Calculations on the (1 0 0) facet of Ga3V [I4/mmm] (9.2 Å film) with PBEsol yield a work function of 4.58 eV.
Calculations on the (1 0 0) facet of AlNTi [I-4m2] (4.2 Å film) with HSEsol yield a work function of 3.33 eV.
With optB88-vdW, we obtain for the (10-10) facet of Ga2VZr6 [P-62m] (13.0 Å film) a work function of 3.85 eV.
With rev-vdW-DF2, we obtain for the (1 1 0) facet of CrMo3Nb4 [P4/mmm] (11.2 Å film) a work function of 4.71 eV.
Calculations on the (1 0 0) facet of Cu2GaLaSn [P4/nmm] (8.7 Å film) with HSE06 (remark: doubtful: the cells may differ in a second way, such as a distortion that only some of them made, so their differences needn't come from the stated change) yield a work function of 4.05 eV.
With LDA, we obtain for the (1 0 0) facet of Au2BaSn2 [P4/nmm] (7.1 Å film) a work function of 3.65 eV.
With r²SCAN+SOC, we obtain for the (1 0 0) facet of Te2Y [P4/nmm] (11.0 Å film) a work function of 5.45 eV.
Calculations on the (11-20) facet of In2Mg3Ni2 [R-3m] (11.2 Å film) with PBEsol yield a work function of 4.19 eV.
Calculations on the (1 1 1) facet of pyrite-type rhodium dioxide (8.3 Å film) with TM yield a work function of 6.45 eV.
With PBEsol, we obtain for the (0 0 1) facet of TiSi2-type titanium digermanide (10.9 Å film) a work function of 4.12 eV.
With LDA, we obtain for the (1 0 0) facet of AgGeNiSr [P4/nmm] (5.9 Å film) a work function of 2.41 eV.
With r2SCAN, we obtain for the (0 1 0) facet of CuGeTi [Pnma] (3.8 Å film) a work function of 4.25 eV.
With rev-vdW-DF2, we obtain for the (11-20) facet of BaGaZn [P6_3/mmc] (6.5 Å film) a work function of 3.12 eV.
With rMS-RPBEl, we obtain for the (10-10) facet of AsMgRu [P-62m] (17.3 Å film) a work function of 4.06 eV.
With PBEsol+D3(BJ), we obtain for Si substituting for As (6-fold site) in a sheet of As2Se3 (25% Si) (remark: doubtful) a work function of 4.36 eV.
With r2SCAN, we obtain for the (010) surface of La3Pt4Ge2 [C2/m] (8.6 Å film) a work function of 3.69 eV.
With r²SCAN+D3(BJ), we obtain for the (1 0 0) facet of AlCuGa [P4/nmm] (16.3 Å film) a work function of 4.58 eV.
Calculations on the (1 1 0) facet of PtTi [P4/mmm] (13.8 Å film) with r2SCAN yield a work function of 4.31 eV.
Calculations on the (1 1 0) facet of GePt5 [C2/m] (8.9 Å film) with HSE06 yield a work function of 5.44 eV.
Calculations on the (110) surface of BaCaZn [P4/nmm] (10.9 Å film) with LDA yield a work function of 1.44 eV.
Calculations on a (11-20) slab of Ag3Pt (about 8 Å thick ({110} on the underlying cubic axes), with Mg for the outermost Ag) with PBEsol yield a work function of 3.61 eV.
Calculations on a sheet of Ge2Te3 [R-3m] (2 layers) with TM yield a work function of 4.85 eV.
Calculations on the (1 1 0) facet of ordered Hf0.5Ti1.5Cu [P4mm] (8.4 Å film) with r2SCAN yield a work function of 4.03 eV.
With AM05, we obtain for the (1 1 0) facet of Fe2La2NP2 [C2/m] (6.9 Å film) a work function of 1.70 eV.